DFT results

## GeN₂Zn (R3m)
DFT-PBE results
elastic constant C44: 67.85 GPa